AgSmS₂ (#166) / r²SCAN+rVV10 (remark: 4f moments left out) / magnetic moment per atom 0.00 μB per atom
WNbB₄ (#191) / r2SCAN meta-GGA / magnetic moment per atom 0.00 μB per atom